{"formula": "Ga2GeTe2", "sg": "R3m", "xc": "HSE06+D3", "calculated energy gap [eV]": 0.7}
{"formula": "Sc2ZrS5", "sg": "C2/m, monoclinic", "xc": "a learned potential, quasi-harmonic to first order, on a structure that the potential relaxed and DFT didn't", "mean linear thermal expansivity at 300 K calculated with a machine-learned force field (MLFF) [ppm/K]": 10.1, "mean linear thermal expansion coefficient from 300 to 1000 K predicted by a machine-learning potential [ppm/K]": 10.8, "Grüneisen parameter γ at 300 K (MLIP)": 0.83, "thermal pressure coefficient αK_T at 300 K (MLIP) [MPa/K]": 1.43}
{"formula": "Nb6AlSn", "sg": "Pm-3", "case": "(210) surface", "xc": "DFT-PBEsol", "electron work function [eV]": 4.2}
{"formula": "ZnBeTe2", "sg": "P-4m2, tetragonal", "xc": "r2SCAN+rVV10", "modulus of rigidity (G) [GPa]": 32, "E [GPa]": 81}
{"formula": "tellurium dioxide (TeO2)", "sg": "P-42_1m, tetragonal", "measured": "TeO2 (tetragonal, P41212): bulk modulus = 44.4 GPa", "xc": "DFT-r2SCAN", "bulk elastic modulus [GPa]": 33}
{"formula": "Cs3RbTe3S3", "sg": "P1", "case": "(11-2) surface", "xc": "r2SCAN+rVV10", "remark": "perhaps lowered by a distortion", "γ_surf [J m-2]": 0.3}
{"formula": "bismuth iridate (Bi2Ir2O7)", "sg": "P2_1, monoclinic", "xc": "DFT-r2SCAN", "net spin moment [μB per atom]": 0.0}
{"formula": "Y4CON2", "sg": "R-3m, rhombohedral", "xc": "DFT-PBEsol", "crystallographic density Dx [g/cm3]": 5.83, "E_compound − E_competing phases [meV/atom]": 59, "DOS at the Fermi level [per eV per atom]": 0.28}
{"formula": "Bi17As2", "sg": "C2/m, monoclinic", "xc": "r2SCAN+rVV10, from the Fermi surface", "average Drude plasma frequency [eV]": 2.86}
{"formula": "Ga2SeS2", "sg": "R3m, rhombohedral", "xc": "HSE06+D3", "net spin moment [μB per atom]": 0.0}
{"formula": "yttrium oxytungstate (Y2WO6)", "sg": "P2/c, monoclinic", "xc": "r2SCAN+rVV10", "modulus of rigidity (G) [GPa]": 81, "E [GPa]": 210}
{"formula": "sodium cobalt oxide (NaCoO2)", "sg": "P6_3mc, hexagonal", "xc": "r2SCAN+U", "crystallographic density Dx [g/cm3]": 5.04, "E_compound − E_competing phases [meV/atom]": 24}
{"formula": "Ta2VMn3", "sg": "P-3m1, trigonal", "xc": "r2SCAN, from the Fermi surface", "average Drude plasma frequency [eV]": 4.62}
{"formula": "PtGa2O5", "sg": "C2/m, monoclinic", "case": "temperature: 300, mass of: Pt, mass: 70.0", "xc": "Boltzmann equation in r2SCAN, with Pt's mass set to 70", "relative coherence contribution to the lattice thermal conductivity at 300 K (BTE, r2SCAN, one element's mass changed) [%]": 1.88, "relative weight of four-phonon processes in the scattering of heat-conducting phonons at 300 K after changing the mass of one atomic species (r2SCAN Boltzmann transport) [%]": 5.1, "phonon MFP at 50% κL accumulation at 300 K from the r2SCAN BTE with the atomic mass of one element modified [nm]": 60.5, "κL along a at 300 K (BTE, r2SCAN, one element's mass modified) [W/mK]": 8.13, "b-direction κph at 300 K from the Peierls–Boltzmann equation at the r²SCAN level, with one element assigned a different atomic mass [W/mK]": 27.60, "r²SCAN Boltzmann transport lattice thermal conductivity κ_lat along c at 300 K with an artificial mass for one element [W/mK]": 13.81}
{"formula": "Mg2AuGa8", "sg": "P4/mmm", "case": "(102) surface", "xc": "DFT-r2SCAN", "γ_surf [J m-2]": 0.6}
{"formula": "CdMn4S5", "sg": "I4/m, tetragonal", "xc": "DFT-r2SCAN", "bulk elastic modulus [GPa]": 84}
{"formula": "TlGdTi2O6", "sg": "Pmn21", "xc": "DFT-r2SCAN", "remark": "the magnetic order is undecided", "net spin moment [μB per atom]": 0.7}
{"formula": "Cs3CdGaTe4", "sg": "P212121", "xc": "DFT-HSE06", "net spin moment [μB per atom]": 0.0}
{"formula": "calcium peroxide (CaO2)", "sg": "C2/c, monoclinic", "xc": "r2SCAN+rVV10", "modulus of rigidity (G) [GPa]": 56, "E [GPa]": 144}
{"formula": "RhSCl", "sg": "P6_3mc, hexagonal", "xc": "vdW-DF-cx", "crystallographic density Dx [g/cm3]": 4.93, "E_compound − E_competing phases [meV/atom]": 17}
{"formula": "Cd2InAsS2", "sg": "Cmc21", "xc": "DFT-HSE06", "calculated energy gap [eV]": 1.5}
{"formula": "Ag2MgSiTe4", "sg": "I-4, tetragonal", "xc": "DFT-r2SCAN", "bulk elastic modulus [GPa]": 43}
{"formula": "TbCu3FeTi3O12", "sg": "R-3, rhombohedral", "case": "temperature: 300", "xc": "Boltzmann equation in PET-OMat, on a structure that the potential relaxed and DFT didn't", "remark": "without scattering by spins", "orientationally averaged κph at T = 300 K from the BTE with MLIP force constants [W/mK]": 3.01, "maximum directional lattice thermal conductivity κ_lat at T = 300 K (BTE with MLIP force constants) [W/mK]": 3.01, "lattice thermal conductivity along the least conductive direction at 300 K (BTE, machine-learned potential) [W/mK]": 3.01, "κph anisotropy ratio (max/min, 300 K, MLFF + BTE)": 1.00, "direction-averaged LTC in the isotopically pure limit at 300 K (MLP-based phonon BTE) [W/mK]": 3.02, "lattice thermal conductivity along the a axis at 300 K from the Boltzmann transport equation with a machine learning interatomic potential [W/mK]": 3.01}
{"formula": "AlC2P", "sg": "I-42d, tetragonal", "xc": "DFT-r2SCAN", "E_form [eV/atom]": -0.1}